Calculated properties

## monoclinic Na2USnCl8 (P2/m)
r2SCAN+U results
EFG Vzz (Na): 0.70 ×10²¹ V/m²
EFG asymmetry parameter η at the Na site: 0.39
absolute value of the nuclear quadrupole coupling constant of sodium: 1.77 MHz
maximum sodium nuclear quadrupole resonance (NQR) frequency: 0.908 MHz
EFG Vzz (Sn): -16.5 ×10²¹ V/m²
EFG asymmetry parameter η at the Sn site: 0.21

## Ba4PtO (C2/c)
r2SCAN+rVV10 results
EFG Vzz (O): 1.21 ×10²¹ V/m²
EFG asymmetry parameter η at the O site: 0.50
absolute value of the nuclear quadrupole coupling constant of oxygen: 0.747 MHz
maximum oxygen nuclear quadrupole resonance (NQR) frequency: 0.215 MHz

## orthorhombic SrRhSn4 (Cmcm)
r2SCAN results
EFG Vzz (Sr): 2.09 ×10²¹ V/m²
EFG asymmetry parameter η at the Sr site: 0.48
absolute value of the nuclear quadrupole coupling constant of strontium: 15.4 MHz
maximum strontium nuclear quadrupole resonance (NQR) frequency: 2.52 MHz
EFG Vzz (Rh): 2.54 ×10²¹ V/m²
EFG asymmetry parameter η at the Rh site: 0.09

## tetragonal NaLiUF6 (P42nm)
r2SCAN+U results
EFG Vzz (Na): 0.59 ×10²¹ V/m²
EFG asymmetry parameter η at the Na site: 0.59
absolute value of the nuclear quadrupole coupling constant of sodium: 1.48 MHz
maximum sodium nuclear quadrupole resonance (NQR) frequency: 0.782 MHz
EFG Vzz (Li): -0.03 ×10²¹ V/m²
EFG asymmetry parameter η at the Li site: 0.91

## tetragonal SrPd2Ge2 (I4/mmm)
r2SCAN results
EFG Vzz (Sr): -1.82 ×10²¹ V/m²
EFG asymmetry parameter η at the Sr site: 0.00
absolute value of the nuclear quadrupole coupling constant of strontium: 13.4 MHz
maximum strontium nuclear quadrupole resonance (NQR) frequency: 2.24 MHz
EFG Vzz (Ge): 6.40 ×10²¹ V/m²
EFG asymmetry parameter η at the Ge site: 0.00

## tetragonal La2Pd3GaSn4 (P-4m2)
r2SCAN results
EFG Vzz (La): 5.83 ×10²¹ V/m²
EFG asymmetry parameter η at the La site: 0.69
absolute value of the nuclear quadrupole coupling constant of lanthanum: 29.1 MHz
maximum lanthanum nuclear quadrupole resonance (NQR) frequency: 5.91 MHz
EFG Vzz (Ga): -5.21 ×10²¹ V/m²
EFG asymmetry parameter η at the Ga site: 0.00

## orthorhombic La2Cu2In (Cmmm)
r2SCAN results
EFG Vzz (La): -3.36 ×10²¹ V/m²
EFG asymmetry parameter η at the La site: 0.18
absolute value of the nuclear quadrupole coupling constant of lanthanum: 16.7 MHz
maximum lanthanum nuclear quadrupole resonance (NQR) frequency: 3.57 MHz
EFG Vzz (Cu): 6.75 ×10²¹ V/m²
EFG asymmetry parameter η at the Cu site: 0.34

## tetragonal Sc5Mg2Pd2Ag (P4/mbm)
r2SCAN results
EFG Vzz (Mg): -0.38 ×10²¹ V/m²
EFG asymmetry parameter η at the Mg site: 0.49
absolute value of the nuclear quadrupole coupling constant of magnesium: 1.84 MHz
maximum magnesium nuclear quadrupole resonance (NQR) frequency: 0.528 MHz
EFG Vzz (Pd): 9.72 ×10²¹ V/m²
EFG asymmetry parameter η at the Pd site: 0.83

## orthorhombic SrIn4Se7 (Pmn21)
r2SCAN+rVV10 results
EFG Vzz (Sr): -4.00 ×10²¹ V/m²
EFG asymmetry parameter η at the Sr site: 0.36
absolute value of the nuclear quadrupole coupling constant of strontium: 29.5 MHz
maximum strontium nuclear quadrupole resonance (NQR) frequency: 4.87 MHz

## tetragonal CaFeAuP (P4/nmm)
r2SCAN results
EFG Vzz (Ca): -2.19 ×10²¹ V/m²
EFG asymmetry parameter η at the Ca site: 0.03
absolute value of the nuclear quadrupole coupling constant of calcium: 2.17 MHz
maximum calcium nuclear quadrupole resonance (NQR) frequency: 0.464 MHz
EFG Vzz (Fe): 1.02 ×10²¹ V/m²
EFG asymmetry parameter η at the Fe site: 0.11

## Sr2PdPt3Sn4 (P-4m2)
r2SCAN results
EFG Vzz (Sr): 1.28 ×10²¹ V/m²
EFG asymmetry parameter η at the Sr site: 0.54
absolute value of the nuclear quadrupole coupling constant of strontium: 9.44 MHz
maximum strontium nuclear quadrupole resonance (NQR) frequency: 1.53 MHz
EFG Vzz (Pd): 4.80 ×10²¹ V/m²
EFG asymmetry parameter η at the Pd site: 0.00

## tetragonal HfCoRu2C (P4/mmm)
r2SCAN results
EFG Vzz (Hf): -6.72 ×10²¹ V/m²
EFG asymmetry parameter η at the Hf site: 0.00
absolute value of the nuclear quadrupole coupling constant of hafnium: 548 MHz
maximum hafnium nuclear quadrupole resonance (NQR) frequency: 117 MHz
EFG Vzz (Co): 2.04 ×10²¹ V/m²
EFG asymmetry parameter η at the Co site: 0.00

## orthorhombic SnP4O11 (Cmce)
r2SCAN results
EFG Vzz (Sn): -11.0 ×10²¹ V/m²
EFG asymmetry parameter η at the Sn site: 0.06

## Pd2Ag2Zn (I4/mmm)
r2SCAN results
EFG Vzz (Zn): -0.83 ×10²¹ V/m²
EFG asymmetry parameter η at the Zn site: 0.00
absolute value of the nuclear quadrupole coupling constant of zinc: 2.46 MHz
maximum zinc nuclear quadrupole resonance (NQR) frequency: 0.738 MHz

## triclinic C7H12ClCuN5O6 (P-1)
r2SCAN+rVV10 results
EFG Vzz (Cu): -12.0 ×10²¹ V/m²
EFG asymmetry parameter η at the Cu site: 0.53
absolute value of the nuclear quadrupole coupling constant of copper: 64.1 MHz
maximum copper nuclear quadrupole resonance (NQR) frequency: 33.5 MHz
EFG Vzz (Cl): 10.1 ×10²¹ V/m²
EFG asymmetry parameter η at the Cl site: 0.17

## hexagonal Ti3SnB (P63/mmc)
r2SCAN results
EFG Vzz (B): 0.80 ×10²¹ V/m²
EFG asymmetry parameter η at the B site: 0.00
absolute value of the nuclear quadrupole coupling constant of boron: 0.783 MHz
maximum boron nuclear quadrupole resonance (NQR) frequency: 0.392 MHz